Crystal & System & Method & Remark & Result \\
\hline
F-terminated amorphous HfO2 (6.7 F nm⁻²) & Hf atom (bonded to 4 N, and to F of the surface) of intact adsorbed Hf(NMe2)4, surface coverage 0.84 nm⁻² & HSE06 ΔSCF on r2SCAN+rVV10 geometries & its lab check passed, but had no case like this; one small patch, and a learned potential made the glass; the surface is metastable, as it has a lower form; its calibration, in a metal, may not carry over; less sure for a transition metal in a compound & BE(Hf 4f7/2) relative to E_vac of the surface prior to adsorption (single-line experimental calibration) 21.70 eV \\
low quartz (SiO2) & C_{Si}–C_{O} pair, lowest-energy configuration for each charge state & HSE06 hybrid DFT & not checked against measurements & lowest eigenvalue of the elastic dipole tensor in charge state +2, with the Fermi level at the VBM (positive for lattice expansion) -19.9 eV; intermediate principal value of the elastic dipole tensor (positive = expansive) for charge state +2, Fermi level at the VBM -4.4 eV; most positive principal value of the elastic dipole tensor for charge state +2, Fermi level pinned at the VBM (positive for an expansive defect) 4.6 eV \\